Computed values

According to r2SCAN+rVV10, a surface Co atom (bonded to 9 Co, and to Ti of the adsorbate; 0.1 Å below the adsorbate-free surface's top heavy atom; one of 2 alike) beside the adsorbed product of the step TiCl3* → TiCl2* + Cl* (earlier: TiCl4 dissociates at its bond to Cl) on bare Co(0001) (coverage 1.19 per nm²) (remark: the product may have lower forms) has a minimum Co–Co bond length of 2.36 Å, an upper end of the Co–Co bond-length range of 2.52 Å and a distance from surface Co to the bonded Ti atom of the adsorbate of 2.27 Å.